Computed values

We ran DD-r²SCAN on Ge_Si-B_Si in alpha-quartz silica [P3₂21] (total spin moment of 1 μB in the -2 charge state and 0 μB in the -3 charge state, with a metastable structure in the -2 charge state) (remark: it has rearranged away from the named sites; one charge is never the lowest (negative U); the pair isn't bound at some charges; an unsure charge correction) and found that its mass-weighted displacement ΔQ between the charge states (-2/-3) is 2.72 amu^½ Å and its largest displacement of an atom between the charge states (-2/-3) is 0.27 Å.

We ran hybrid DFT (HSE06) on W_Hf-La_Zr in HfZrO₄ (HZO) [Pc] (polar orthorhombic phase, Hf and Zr in alternate (001) planes, charge 0, spin 1/2, about C1 symmetry, nucleus: La with 8 O at 2.29 to 2.89 Å, part of the defect, 3.74 Å from the atom with the most spin) and found that its net spin on the atom (in its Voronoi cell) is 0.000 electrons.

When the reaction Co(tmeda)(CH3)Cl* → Co(tmeda)Cl* + CH3* on Co(0001) (tmeda: tetramethylethylenediamine) is calculated with optB88-vdW//rev-vdW-DF2 (remark: this method puts whole depositions too far uphill; a pose with a barely broken bond is lower), the reaction energy (each species adsorbed separately) is -0.62 eV.

We ran rev-vdW-DF2 on the elementary step SiH₄* → SiH₃* + H* on the Si-terminated (101̄2) surface of NbSi₂ at a preadsorbed Si coverage of 13.7 nm⁻² (A = 1.53 nm²) (remark: this method missed its lab check on clean surfaces' barriers; the layer has a lower arrangement that the search missed; it binds differently on the clean surface) and found that its energy of the transition state less that on the clean surface, both relative to the gas is 1.14 eV.

When the gas-phase ligand exchange HfH3Cl + AlH3 → HfH4 + AlH2Cl is calculated with collision-limit rate theory on ωB97M-V//ωB97X-D3(BJ) (remark: not checked against measurements; no saddle was found, and the real rate may be far lower; the pair may be trapped as a complex), the log10 of an upper bound on the reaction probability per collision (100 °C, high-pressure limit) is -8.5, the log10 of an upper bound on the reaction probability per collision (200 °C, high-pressure limit) is -6.8, the log10 of an upper bound on the reaction probability per collision (300 °C, high-pressure limit) is -5.6 and the log10 of an upper bound on the reaction probability per collision (400 °C, high-pressure limit) is -4.8.

We ran rev-vdW-DF2 on AlH(CH₃)₂ on Al/Ru-terminated RuAl(110) (remark: some starts fell apart, so it may be short-lived) and found that its zero-point energy change on adsorption is 0.04 eV, its net Bader charge on the adsorbate is 0.41 e, its work function change on adsorption (one adsorbate per 1.01 nm²) is -0.29 eV and its highest harmonic wavenumber of the adsorbate is 3022 cm-1.

We ran DD-r²SCAN on interstitial Ni in alpha-Al2O3 [R-3c] (net spin 1 μB at charge +1 and 0 μB at charge 0) (remark: one vibration describes it poorly; the carrier changes its orbital on the way; from an extrapolated curve; such barriers missed their lab check, and real ones can be far lower) and found that its classical capture barrier from the configuration-coordinate curves (electron capture at charge +1) is 0.01 eV.

We ran DD-RSH-CAM on the Taᵢ defect in 2H-molybdenum ditelluride [P6₃/mmc] (remark: a lower state may be missing; this method missed its lab check) and found that its highest stable charge is 1 e and its lowest stable charge is -1 e.